{"formula": "the fourth transition state in the aqueous cleavage of the Si-N bond of Si(NH2)3-NHSi(CH3)3 (a cluster model of SiCN) by HF2⁻", "case": "3 further explicit waters, etchant at 1 mol/L, associative path; at this point: Si-N breaks", "xc": "ωB97M-V/SMD//B3LYP-D4", "Si-N WBO (bond to leaving group)": 0.08, "IAO charge on the central Si atom [e]": 1.84, "IAO partial charge of the leaving nitrogen atom [e]": -1.01}
{"formula": "the first transition state in the aqueous cleavage of the Si-N bond of SiF3-NHSiH3 (a cluster model of silicon nitride) by water (helped by HF)", "case": "3 further explicit waters, etchant at 1 mol/L, associative path; at this point: Si-O forms", "xc": "ωB97M-V/SMD//B3LYP-D4", "remark": "the vibrations don't confirm a saddle", "Si-N WBO (bond to leaving group)": 0.86, "IAO charge on the central Si atom [e]": 2.07, "IAO partial charge of the leaving nitrogen atom [e]": -1.22}
{"formula": "second transition state for Si–N bond breaking in SiCN wet etching by aqueous F⁻ (cluster model Si(CH₂SiH₃)(OH)₂-NHSiH₃)", "case": "3 further explicit waters, etchant at 1 mol/L, associative path; at this point: H transfer", "xc": "ωB97M-V/SMD//B3LYP-D4", "Si-N WBO (bond to leaving group)": 0.47, "IAO charge on the central Si atom [e]": 1.78, "IAO partial charge of the leaving nitrogen atom [e]": -1.05}
{"formula": "third transition state in the aqueous cleavage of the Si-N bond of Si(NH2)3-NHSiF3 (a cluster model of silicon nitride) by acid hydrolysis with H3O⁺", "case": "3 further explicit waters, etchant at 1 mol/L, associative path; at this point: Si-O forms", "xc": "ωB97M-V/SMD//B3LYP-D4", "Si-N WBO (bond to leaving group)": 0.68, "IAO charge on the central Si atom [e]": 1.76, "IAO partial charge of the leaving nitrogen atom [e]": -1.23, "WBI of the forming Si–O bond": 0.08}